Calculated properties

- NpN (space group P63mc): LDA ΔE_f -0.68 eV/atom; vs lab value: NpN (Fm-3m): formation enthalpy = -305 kJ/mol (298.15 K, assessed value, from vaporisation data near 2000 K, vapour pressure measurements)
- La6InGe2 (space group P-62m): PBEsol C33 64.33 GPa, C44 22.30 GPa, Hill-averaged Poisson ratio 0.347, polycrystalline longitudinal sound velocity 3.312 km s⁻¹, aggregate shear-wave velocity V_S 1.603 km s⁻¹, Debye temperature Θ_D from the average sound velocity 174.0 K
- LaRuC2 (space group Cmcm): r2SCAN+rVV10 mean density of states in a window of roughly ±0.2 eV centred on E_F 0.521 states/eV per atom
- K2GeBr3Cl2I (space group Cm): PET-OMat-S (machine-learned potential) polycrystalline shear modulus in the Voigt-Reuss-Hill approximation 3.57 GPa, VRH-averaged elastic modulus E 9.41 GPa, Hill-averaged Poisson ratio 0.317, polycrystalline longitudinal sound velocity 2.041 km s⁻¹, aggregate shear-wave velocity V_S 1.057 km s⁻¹, Debye temperature Θ_D from the average sound velocity 108.8 K
- CdZnTe2 (space group R3m), -1% biaxial strain in the (0001) plane: PET-OMat-S (machine-learned potential) mean atomic volume 32.4 Å3/atom
- ordered Mg0.5Zn1.5NiSi (space group P3m1): PBEsol mean density of states in a window of roughly ±0.2 eV centred on E_F 0.317 states/eV per atom
- triclinic copper tungstate (space group P-1): SCAN mean density of states in a window of roughly ±0.4 eV centred on E_F 0.348 states/eV per atom
- PdHgF6 (space group R-3): r²SCAN effective mass of electrons 2.73 m_0
- Cs6OSe2 (space group P-3m1): WC calculated direct band gap 1.843 eV
- Rb4O8ICl3 (space group Imm2), +2% uniaxial strain along [010], other dimensions held: r²SCAN calculated band gap 1.96 eV
- MgRhZn2O6 (space group R3), under 5 GPa pressure: LDA mean density of states in a window of roughly ±0.2 eV centred on E_F 0.693 states/eV per atom
- Ag6GeSO8 (space group I41/amd): SevenNet-l3i5 (machine-learned potential) ΔE_f -0.74 eV/atom
- ordered Zr0.5Ti0.5Pd (space group P4/mmm): PBEsol+DMFT max. long-lived d moment (PM state) 0.204 μ_B, maximum instantaneous local moment of a d shell 1.631 μ_B, mass enhancement factor 1.111
- indium bismuthide (space group P4/nmm), -2% uniaxial deformation along [110]: r²SCAN ⟨ε_⊥⟩ 1.075 %
- Pd7Sn (space group Fm-3m): MACE-MPA-0 (machine-learned potential) polycrystalline shear modulus in the Voigt-Reuss-Hill approximation 43.63 GPa, VRH-averaged elastic modulus E 118.9 GPa, C11 174.6 GPa, C12 128.9 GPa, C44 67.18 GPa, Hill-averaged Poisson ratio 0.362
- Hf8NiGe3 (space group P422), +4.5% shear, axes [100] and [001]: r²SCAN ⟨d_NN⟩ 2.700 Å, min. Hf–1NN distance 2.708 Å, distance from Hf to its farthest first-shell neighbor 3.561 Å
- orthorhombic ZnGeN2 (space group Pna21), +2.25% uniaxial strain along [100]: r²SCAN directional harmonic mean hole mass ⟨1/m_h*⟩⁻¹ 0.585 m_0, energy relative to the unstrained structure 4.758 meV per atom, axial stress under uniaxial loading (tensile positive) 6.182 GPa
- BeAg2SnTe4 (space group P1): MACE-MPA-0 (machine-learned potential) ΔE_f -0.20 eV/atom
- HgB2C8N8 (space group P-3m1), at 1.5 GPa: LDA (remark: doubtful) directional harmonic mean hole mass ⟨1/m_h*⟩⁻¹ 5.233 m_0
- WCo5 (space group Cmmm): r²SCAN polycrystalline longitudinal sound velocity 5.733 km s⁻¹, aggregate shear-wave velocity V_S 3.106 km s⁻¹, Debye temperature Θ_D from the average sound velocity 460.0 K
- Sr2LaTaO6 (space group R-3): PBEsol calculated direct band gap 3.902 eV
- PtGa (space group Pm-3m), on the lattice of PtAl: LDA calculated band gap 0.00 eV; vs lab value: unstrained PtGa (B20, P213): band gap = 0 eV (a metal, no gap)
- Pb7STe6 (space group R-3m), under 8 GPa pressure: r²SCAN mean atomic volume 29.3 Å3/atom
- RhFe7 (space group Fm-3m): WC mean density of states in a window of roughly ±0.2 eV centred on E_F 1.388 states/eV per atom, electron spin polarization in an energy window around E_F -40.94 %, max. atomic spin moment m_s 2.781 μ_B